First-principles data

the gas-phase ligand exchange SiH(CH3)3 + SiH4 → SiH2(CH3)2 + SiH3CH3; transition-state theory with Eckart tunneling on ωB97M-V//ωB97X-D3(BJ) (remark: not checked against measurements); log₁₀ of the second-order rate constant (cm³ molecule⁻¹ s⁻¹) in the infinite-pressure limit at 100 °C -54.3; log₁₀ of the second-order rate constant (cm³ molecule⁻¹ s⁻¹) in the infinite-pressure limit at 200 °C -45.7; log₁₀ of the second-order rate constant (cm³ molecule⁻¹ s⁻¹) in the infinite-pressure limit at 300 °C -40.0; log₁₀ of the second-order rate constant (cm³ molecule⁻¹ s⁻¹) in the infinite-pressure limit at 400 °C -36.1
amorphous In-Zn mixed oxide with a molar In-to-Zn ratio of 1:3, In atom (bonded to 4 O at 2.01 to 2.10 Å), non-defective cell, melt-quench realization 5; HSE06 on r2SCAN geometries (remark: such values missed their lab check, which had only other elements; a learned potential made the glass); C_Q(¹¹⁵In) 302 MHz
one adsorbed Sb atom on an Re(0001) substrate; transition-state theory on RPBE with r2SCAN+rVV10's prefactor (remark: the same calculation in r2SCAN+rVV10 missed its lab check on barriers; only a scale, as the barrier is under 3 kT); k$_{hop}$ per path along the easiest direction (T = 250 °C) 1e+11 s⁻¹; k$_{hop}$ per path along the easiest direction (T = 400 °C) 1.8e+11 s⁻¹
VC (Fm-3m), in tension along [111], other stresses relaxed; RPBE (remark: not checked against measurements; in r2SCAN an instability sets in before the peak); engineering strain corresponding to the ideal tensile strength 35 %
SiO$_2$(101) (α-cristobalite, single SiOH: 4.9 nm⁻²), O atom (in C3H9O5Si; bonded to O and C) of the adsorbed product of the step O-SiMe(OMe)2* + O3 → O-Si(OMe)2(OOOMe)* (earlier: SiMe(OMe)3 binds at O-H and loses OMe as MeOH), at a coverage of 0.61/nm²; PBEsol ΔSCF on r2SCAN+rVV10 geometries (remark: its lab check passed, but had no case like this; the product may have lower forms; less sure, as electrons probably drifted into a level that the hole pulls down); O 1s core ionization energy (relative to the vacuum level of the surface with no adsorbate, calibrated using one experimental peak) 540.06 eV; binding energy offset of the oxygen 1s photoemission peak from the substrate's own peak 2.12 eV
gas-phase reaction MoOF4 + SiCl(OSiH3)3 → MoOClF3 + SiF(OSiH3)3, second reactant: a molecular model of a chloride; surface modeled: silica; transition-state theory with Eckart tunneling on ωB97M-V//ωB97X-D3(BJ) (remark: not checked against measurements); log₁₀ of the second-order rate constant (cm³ molecule⁻¹ s⁻¹) in the infinite-pressure limit at 100 °C -24.6; log₁₀ of the second-order rate constant (cm³ molecule⁻¹ s⁻¹) in the infinite-pressure limit at 200 °C -22.7; log₁₀ of the second-order rate constant (cm³ molecule⁻¹ s⁻¹) in the infinite-pressure limit at 300 °C -21.5; log₁₀ of the second-order rate constant (cm³ molecule⁻¹ s⁻¹) in the infinite-pressure limit at 400 °C -20.6
amorphous In$_3$GaZn$_2$O$_8$ capped with amorphous HfO$_2$, Zn atom (bonded to 4 O at 1.86 to 2.02 Å; 2.0 Å from the defect's centre; 1.9 Å into the amorphous In3GaZn2O8 from the interface) at N on O's site with added H (charge +5; spin moment 1 μB; 1.8 Å into the amorphous In3GaZn2O8 from the interface) in a stack; HSE (remark: one small model of the interface; includes a wider rearrangement of the stack; atoms move off their sites); net charge on Zn from ground-state IAO population analysis 1.52 e
4H SiC (0001) slab with one H on every top Si atom, recoil ejection of C from the surface, PKA: C, 4 C-Si bonds to the surface, depth 2.10 Å below the highest atom, recoil energy 21.06 eV at polar angle 50° from the outward normal, random unblocked azimuth, 0.98 nm² cell, 0 K, single MD trajectory; r2SCAN molecular dynamics; increase in potential energy at t = 47.19 fs 15.61 eV; increase in potential energy at t = 56.82 fs 16.49 eV; increase in potential energy at t = 68.33 fs 16.65 eV; increase in potential energy at t = 80.17 fs 16.41 eV
protonolysis reaction GeCl$_4$(g) + CH$_3$CH(CH$_3$)OH(g) → GeCl$_3$OCH(CH$_3$)$_2$(g) + HCl(g); r2SCAN-D4//ωB97X-D3(BJ); ΔH$_{rxn}$ at 298 K 12.4 kJ mol⁻¹
amorphous oxide with a metal composition of In:Ga:Zn = 3:2:1, O atom (bonded to 3 In and 1 Ga; to 2 In and 1 Ga without the defect; 2.51 Å from the defect) at an O vacancy with one H 6.8 Å away (charge +1; as H on metal; the missing O was bonded to 2 In, 1 Ga and 1 Zn; the metals nearest to the vacant site are Zn at 1.9 Å, In at 1.9 Å, Ga at 2.3 Å, In at 2.5 Å and In at 3.4 Å); r²SCAN (remark: such values missed their lab check; a learned potential made the glass; includes a lasting rearrangement of the glass); ¹⁷O quadrupolar coupling constant C_Q 1.04 MHz; η (EFG) 0.25
MoS2, recoiling Mo atom, 2H polytype, bonded to 6 S, 150-atom cell at 0 K, at r2SCAN+rVV10's lattice, kicked about 3° off [-1010], 38° from pointing at a bonded neighbour, on a line that passes 1.5 Å from the S atom 1.9 Å ahead; r2SCAN molecular dynamics (remark: not checked against measurements; run without spin, though a magnetic state lies lower); stored defect energy after relaxation (42.8 eV PKA) 9.20 eV
short-circuited CoSi$_2$/o-Hf$_{0.5}$Zr$_{0.5}$O$_2$/CoSi$_2$ heterostructure (polar Pca2_1 phase, Si-terminated electrodes, all layers (001)-oriented), 8 cation planes thick, ordered alloy, fluorite-type CoSi2 strained to fit the film, abrupt single-domain model, polarization counted from cubic fluorite, with 1/2 O removed and 1/2 F added for each outermost cation at its top interface, polarized toward the top interface, at the interface that the polarization points away from; r2SCAN+rVV10 (remark: not checked against measurements; the electrode is strained by up to 5.1%); interface distance d from the film's terminal cations to the electrode's first atomic layer 2.86 Å; first-layer buckling of the electrode 0.09 Å; net Bader charge on the half of the electrode adjacent to the interface 4.13 e/nm²; mean Bader charge q$_{Bader}$ of the film's outermost O -1.50 e; maximum height of the film's O atoms above its outermost cation plane 1.23 Å
Al$_3$N$_4$Y (Cm, No. 8), strontium incorporated on the aluminum sublattice (Sr$_{\mathrm{Al}}$), alloy with ordered site occupancy, 2a crystallographic site with 4 adjacent nitrogen atoms, 1.96 Å away on average, μ$_i$ set to the energy per atom of each pure element; r2SCAN with HSE06 band edges (remark: a lower state may be missing; not converged with the cell's size; not checked against measurements); formation energy with the Fermi level at midgap 2.14 eV; defect charge state q (E$_F$ at midgap) -1 e
diamond (110) face with all other surface sites capped by H atoms, reaction Br* + H* → HBr(g) (recombinative desorption) at two bonded surface atoms (C-Br and C-H), 1.07 nm² simulation cell; HSE06-D3(BJ)//r2SCAN+rVV10 (remark: r2SCAN+rVV10 missed its lab check on barriers; a higher saddle may lie on the way; a lower path may exist; the products lie above the transition state; the saddle covers only part of the step; the saddle may be that of another motion; the surface rearranged as it relaxed); activation energy 2.15 eV; overall activation energy, largest rise from any state to a later one, with desorption included 2.65 eV
S on O's site near the interface of amorphous HfO2 on monolayer WS2, 3.0 Å into the amorphous HfO2 from interface 1, at a site bonded to 3 Hf; r2SCAN+rVV10 (remark: one site in one model; one charge is only metastable; includes a wider rearrangement of the stack; not converged with the cell's size; the same calculation in HSE06 missed its lab check); Fermi level at the +3/+2 charge-state crossover, relative to the monolayer WS$_2$ VBM -0.07 eV
a free-standing (101) film of 4 cation layers cut from anatase (I41/amd) TiO2, 2×1 cell, with 1 × (3 O replaced by 2 N) on each face per 39 Å² cell; r2SCAN+rVV10 (remark: not checked against measurements); average bond length in cation layer 1 from the surface (averaged over both surfaces) 1.909 Å; average bond length in cation layer 2 from the surface (averaged over both surfaces) 1.950 Å
reaction Ti(CH3)2Cp2* → Ti(CH3)Cp2* + CH3* on Si-terminated C54-TiSi2(111) precovered with 5.5 I per nm², periodic surface cell of 1.82 square nanometres; optB88-vdW//rev-vdW-DF2 (remark: the same calculation in rev-vdW-DF2 missed its lab check on clean surfaces' barriers; any barrier to entering the layer is left out; no saddle, and the path may rise further); top of the proposed energy profile, with the gas-phase reactant as the zero of energy -0.58 eV
inward diffusion of F at the stepped Rh(211) surface, 1.4 F atoms/nm², from its most stable site on the surface to that up to 2.15 Å deep; rev-vdW-DF2 (remark: not checked against measurements; the saddle leads to a state with a displaced host atom); effective barrier for the overall process, ZPE not included 4.23 eV; zero-point vibrational energy (ZPVE) correction to the barrier height -0.01 eV; pre-exp. factor (300 °C) 2.1e+12 s⁻¹
amorphous oxide with a metal composition of In:Ga:Zn = 3:1:1, O atom (of a hydroxyl; neighbours In at 2.20 Å (which has 5 O), In at 2.22 Å (5 O), In at 2.40 Å (6 O); H at 1.003 Å; 1.0 Å from the defect) at interstitial H (charge +1; as a hydroxyl; nearest metals In at 2.6 Å, Ga at 2.7 Å, In at 2.7 Å, In at 2.8 Å and In at 2.8 Å); r²SCAN (remark: such values missed their lab check; a learned potential made the glass; the sign means little, as η is near 1); ¹⁷O quadrupolar coupling constant C_Q -3.30 MHz; η (EFG) 0.99
Ge-doped (11-22)[1-100] symmetric tilt GB in hcp Ru, Ru substitutional site, 1.2 Å off the boundary plane, 1 solute/0.95 nm²; r²SCAN (remark: this method missed its lab check); segregation energy relative to a substitutional site in bulk Ru (negative = favorable segregation) -0.36 eV
clean Ni(111) single-crystal surface, ordered monolayer of the phosphonic acid C10H6F17O3P (R-PO(OH)2 → RPO3H* + ½ H2, R = 1H,1H,2H,2H-perfluorodecyl), coverage 2.75 molecules nm⁻², 1 per surface cell; rev-vdW-DF2 (remark: this kind of calculation missed its lab check; such tilts were far too large); tilt angle of the tails relative to the surface normal 46 °
gas-phase ligand exchange between Ir(hfac)(CO)$_2$ and Al(CH$_3$)$_3$ yielding Ir(CH$_3$)(CO)$_2$ and Al(hfac)(CH$_3$)$_2$, hfac: hexafluoroacetylacetonate; PW6B95-D3(BJ)//ωB97X-D3(BJ) (remark: not checked against measurements); ΔH$_{rxn}$ at 298 K -18.9 kJ mol⁻¹
single Ti adatom on one-layer MoSe$_2$; r2SCAN+rVV10 in VASP (remark: this method missed its lab check on barriers; the program warned about an electronic state); E$_a$ for hopping along the fast-diffusion direction 0.410 eV
Al$_4$AsSb$_3$ (P-43m, No. 215), potassium incorporated on the aluminum sublattice (K$_{\mathrm{Al}}$), atomically ordered alloy; G₀W₀@r2SCAN + r2SCAN+rVV10 relaxation energies (remark: spin-orbit coupling matters here, and is left out; not converged with the cell's size; not checked against measurements); (−/2−) charge transition level above the VBM 0.95 eV
clean (-111) face of HfO$_2$ in the monoclinic phase, Cl atom (bonded to 2 Hf of the surface) of reacted GeCl4 (split into Cl3Ge (on Hf and O) and Cl (on Hf)), at a coverage of 0.76/nm²; r2SCAN on r2SCAN+rVV10 geometries (remark: other products may be lower); Bader effective charge of chlorine in the ground state -0.72 e; Bader charge on Cl in the core-hole state, including the charge of the hole 0.01 e; Bader electron gain ΔN of the adsorbate in response to core ionization (overestimates the transferred charge) 0.23
Br-covered Si(001)-2×1, neutral N atom on Si's site, 2.36 nm² simulation cell; r2SCAN+rVV10 (remark: includes a rearrangement of the surface); mean bond length of N to its host neighbors in the third layer, inter-row site 1.84 Å; mean N–host bond length at a layer-3 site under a dimer row 1.82 Å; ⟨d(N–host)⟩, layer 4, between dimer rows 1.84 Å; average length of the N–host bonds in the fourth atomic layer, directly beneath a dimer row 1.83 Å; average N–host bond length for N in the sixth atomic layer 1.84 Å
AlN(0001)-(2×2):H with N adatoms, reaction H(g) + H* → H2(g) (abstraction by a radical) at a surface N adatom, 1.00 nm² simulation cell; HSE06-D3(BJ)//r2SCAN+rVV10 (remark: r2SCAN+rVV10 missed its lab check on barriers); E$_a$ (relative to the adsorbed state) 0.66 eV; energy of the transition state above the separated reactants 0.65 eV; reverse activation energy from the adsorbed products 0.07 eV; overall activation energy, largest rise from any state to a later one, with desorption included 0.66 eV
amorphous oxide with a metal composition of In:Ga:Zn = 1:4:1, In atom (with a share of the trapped electrons; neighbours O at 2.03, 2.13 and 2.16 Å; nearest metal Ga at 2.59 Å; 4.21 Å from the defect) at interstitial H (charge -1; as a hydroxyl; nearest metals Ga at 2.5 Å, Zn at 2.5 Å, Ga at 2.5 Å, Ga at 2.5 Å and Ga at 2.7 Å); r²SCAN (remark: such values missed their lab check, which had only other elements; a learned potential made the glass; metals trap two of the electrons, and in HSE06 such forms are almost never as stable as charge +1; includes a lasting rearrangement of the glass; the sign means little, as η is near 1); C_Q(¹¹⁵In) 398 MHz; η (EFG) 0.93
a shorted capacitor of polar (Pca21) ZrO2 (001) between Pt(110) electrodes, 8 cation planes thick, fcc Pt strained to fit the film, abrupt single-domain model, polarization counted from cubic fluorite, polarized from bottom to top, with one O moved from the film's outermost layer into the electrode at the top interface, one per 80 Å², neutral cell, planes counted from the interface that the polarization points away from; r2SCAN+rVV10 (remark: not checked against measurements; the electrode is strained by up to 5.3%; an electrode reconstructed; the defect may be spread over several sites); N(E$_F$) in cation plane 7 0.0031 per eV per cation; N(E$_F$) in cation plane 8 0.039 per eV per cation
Ni(PF$_3$)$_4$ on the Al/Ni-terminated (110) surface of NiAl at an initial CH$_3$ coverage of 7.3 nm⁻², periodic surface cell of 1.64 square nanometres; rev-vdW-DF2; adsorbate net charge from Bader charge analysis -0.06 e; change in work function due to adsorption -0.05 eV; highest harmonic vibrational frequency of the adsorbate 897 cm^-1
SiH$_3$CH$_3$(ads) → CH$_3$(ads) + SiH$_3$(ads) on hexagonal MoSi$_2$(10-11) (Si termination); harmonic transition-state theory on RPBE//rev-vdW-DF2 (remark: the reactant is unbound in this method, so this means little); decadic logarithm of the forward rate coefficient in s⁻¹ at 200 °C -8.8; decadic logarithm of the forward rate coefficient in s⁻¹ at 300 °C -5.3; decadic logarithm of the forward rate coefficient in s⁻¹ at 400 °C -2.9
amorphous InGaZnO$_4$ with a low mass density of 5.24 g cm⁻³, O atom (bonded to 3 Ga; 2.83 Å from the defect) at an O vacancy with one H 2.5 Å away (charge -1; as H on metal; the missing O was bonded to 1 In and 2 Zn; the metals nearest to the vacant site are Zn at 1.2 Å, In at 1.9 Å, Zn at 2.8 Å, Ga at 3.1 Å and Ga at 3.4 Å); LAK on r2SCAN geometries (remark: such values missed their lab check; a learned potential made the glass; metals trap two of the electrons, and in HSE06 such forms are almost never as stable as charge +1); ¹⁷O quadrupolar coupling constant C_Q 4.96 MHz